formula & space group & case & functional & remark & result \\
\hline
ordered Mg$_{0.4}$Zn$_{0.6}$O & Cm, monoclinic & -1% biaxial strain parallel to (001) & rigid-ion Morse (force field) & - & energy relative to the unstrained cell 0.839 meV/atom; mean in-plane stress, positive in tension -1.159 GPa \\
CoRh & P-3m1, trigonal & -1% uniaxial deformation along [11-20] & SevenNet-0 (machine-learned potential) & - & energy relative to the unstrained cell 0.775 meV/atom; uniaxial stress, positive in tension -2.015 GPa \\
In2GaAs3 & Imm2 & +4.5% shear strain between [001] and [100] & AM05 & - & energy relative to the unstrained cell 6.664 meV/atom; shear stress 1.809 GPa \\
ordered Mg$_{0.5}$Zn$_{0.5}$O & R-3m, rhombohedral & +2.4% biaxial strain parallel to (0001) & CHGNet 0.3.0 (machine-learned potential) & - & energy relative to the unstrained cell 9.489 meV/atom; mean in-plane stress, positive in tension 6.136 GPa \\
Zr2TiGeO8 & Cm & +3% biaxial strain in the (100) plane, other dimensions held & DFT (LDA) & - & energy relative to the unstrained cell 23.92 meV/atom; mean in-plane stress, positive in tension 9.257 GPa \\
ordered Sn$_{0.5}$Ge$_{0.5}$Se$_{0.5}$Te$_{0.5}$ & Pmc2$_1$, orthorhombic & (100)-plane biaxial strain: +2%, cell clamped out of plane & DFT (LDA) & - & energy relative to the unstrained cell 4.186 meV/atom; mean in-plane stress, positive in tension 1.185 GPa \\
ordered In$_{0.75}$Al$_{0.25}$N & Pm, monoclinic & +0.75% biaxial strain parallel to (100) & PET-OMat-S (machine-learned potential) & - & energy relative to the unstrained cell 1.342 meV/atom; mean in-plane stress, positive in tension 1.972 GPa \\
perovskite-type rubidium niobate & Amm2, orthorhombic & -1.2% uniaxial deformation along [001] & PET-OMat-S (machine-learned potential) & - & energy relative to the unstrained cell 0.449 meV/atom; uniaxial stress, positive in tension -0.854 GPa \\
SnTiBa$_2$O$_6$ & P4/mmm, tetragonal & [110] axis strained by +4.5%, remaining dimensions unchanged & rigid-ion Morse (force field) & - & energy relative to the unstrained cell 22.19 meV/atom; uniaxial stress, positive in tension 11.20 GPa \\
ordered LiCd$_{0.5}$Zn$_{0.5}$F$_3$ & R3, rhombohedral & +2.4% uniaxial deformation along [11-20] & SevenNet-0 (machine-learned potential) & - & energy relative to the unstrained cell 1.475 meV/atom; uniaxial stress, positive in tension 1.661 GPa \\
ilmenite-type MnCoO$_3$ & - & (0001)-plane biaxial strain: +1.6%, cell clamped out of plane & DFT (PBEsol) & not the ground state; doubtful & energy relative to the unstrained cell 5.842 meV/atom \\
rutile (titanium(IV) oxide) & - & -1.5% biaxial strain parallel to (110) & vdW-DF2 & - & energy relative to the unstrained cell 8.693 meV/atom; mean in-plane stress, positive in tension -8.604 GPa \\
HfZrO4 & P-4m2 & -1.6% biaxial strain in the (001) plane & DFT (LDA) & - & energy relative to the unstrained cell 10.93 meV/atom; mean in-plane stress, positive in tension -10.49 GPa \\
BiSb$_3$SeTe$_5$ & Cm, monoclinic & (100)-plane biaxial strain: -4.5%, cell clamped out of plane & SevenNet-0+D3(BJ) (machine-learned potential) & - & energy relative to the unstrained cell 42.54 meV/atom; mean in-plane stress, positive in tension -5.443 GPa \\
P-aurous bromide & - & -2.4% biaxial strain parallel to (001) & PBE+D3(BJ) & - & energy relative to the unstrained cell 3.422 meV/atom; mean in-plane stress, positive in tension -0.884 GPa \\
ErS (erbium monosulfide) & F-43m, cubic & (001)-plane biaxial strain: -2.25%, cell clamped out of plane & PET-OMat-S (machine-learned potential) & - & energy relative to the unstrained cell 11.37 meV/atom; mean in-plane stress, positive in tension -3.054 GPa \\
NbTi$_4$Zr$_2$N$_7$ & R-3m, rhombohedral & +1% biaxial strain parallel to (0001) & PET-OMAD-S (machine-learned potential) & - & energy relative to the unstrained cell 2.206 meV/atom; mean in-plane stress, positive in tension 3.442 GPa \\
NiAs-type chromium(II) telluride & - & +2% biaxial strain parallel to (0001) & PET-OMat-S (machine-learned potential) & not the ground state & energy relative to the unstrained cell 5.246 meV/atom; mean in-plane stress, positive in tension 1.652 GPa \\
SnIn$_3$Cu$_4$ & Pmm2, orthorhombic & +2.4% uniaxial deformation along [001] & MACE-MPA-0 (machine-learned potential) & - & energy relative to the unstrained cell 1.910 meV/atom; uniaxial stress, positive in tension 1.365 GPa \\
ordered Ba$_{0.5}$Sr$_{0.5}$RuO$_3$ & P4/mmm, tetragonal & -4.5% biaxial strain parallel to (001) & SevenNet-l3i5 (machine-learned potential) & - & energy relative to the unstrained cell 44.49 meV/atom; mean in-plane stress, positive in tension -11.94 GPa \\
GeSi$_2$O$_6$ & C222, orthorhombic & [001] axis strained by -2.25%, remaining dimensions unchanged & PET-OMAD-S (machine-learned potential) & - & energy relative to the unstrained cell 3.754 meV/atom; uniaxial stress, positive in tension -3.647 GPa \\
CdZrO$_3$ (cadmium zirconate) & R3c, rhombohedral & [1-100] axis strained by +3%, remaining dimensions unchanged & MACE-MPA-0 (machine-learned potential) & - & energy relative to the unstrained cell 9.685 meV/atom; uniaxial stress, positive in tension 7.449 GPa \\
ordered Sc$_{0.6}$Al$_{0.4}$N & R-3m, rhombohedral & (0001)-plane biaxial strain: +2.4%, cell clamped out of plane & PET-OMat-S+D3(BJ) (machine-learned potential) & - & energy relative to the unstrained cell 19.54 meV/atom; mean in-plane stress, positive in tension 12.28 GPa \\
2H-CuGaO2 & P63/mmc & +0.8% biaxial strain in the (0001) plane & AM05 & - & energy relative to the unstrained cell 1.181 meV/atom; mean in-plane stress, positive in tension 2.134 GPa \\
wurtzite Si$_{0.5}$Ge$_{0.5}$ & P6$_3$mc, hexagonal & -4.5% uniaxial deformation along [11-20] & GFN1-xTB (tight binding) & - & energy relative to the unstrained cell 17.76 meV/atom; uniaxial stress, positive in tension -5.604 GPa \\
PbZrBa$_2$O$_6$ & P4/mmm, tetragonal & +1% uniaxial deformation along [110] & PET-OMat-S+D3(BJ) (machine-learned potential) & - & energy relative to the unstrained cell 0.930 meV/atom; uniaxial stress, positive in tension 1.906 GPa \\
R-phase bismuth iron oxide & - & +2% uniaxial deformation along [0001] & DFT (PBEsol) & not the ground state; doubtful & energy relative to the unstrained cell 1.339 meV/atom; uniaxial stress, positive in tension 2.048 GPa \\
ordered Zr$_{0.5}$Ti$_{0.5}$O$_2$ & Cmmm, orthorhombic & [100]–[010] shear strain: +1.5% & DFT (PBEsol) & - & energy relative to the unstrained cell 0.325 meV/atom; shear stress 0.614 GPa \\
TaSbO5 & P2/m & +0.8% biaxial strain in the (001) plane & AM05 & doubtful: it includes the strain energy of another functional's geometry & energy relative to the unstrained cell 4.750 meV/atom \\
ordered NaTa$_{0.5}$Nb$_{0.5}$O$_3$ & R-3, rhombohedral & [0001] axis strained by -3%, remaining dimensions unchanged & DFT (PBE) & - & energy relative to the unstrained cell 9.482 meV/atom; uniaxial stress, positive in tension -7.768 GPa \\
Au$_3$Pd$_2$Pt$_2$Rh & P2/m, monoclinic & -3% biaxial strain parallel to (001) & DFT (PBE) & - & energy relative to the unstrained cell 26.93 meV/atom; mean in-plane stress, positive in tension -9.518 GPa \\
ordered PdSe$_{0.75}$S$_{1.25}$ & R3, rhombohedral & -1.6% biaxial strain parallel to (0001) & PET-OMAD-S (machine-learned potential) & - & energy relative to the unstrained cell 3.356 meV/atom; mean in-plane stress, positive in tension -1.927 GPa \\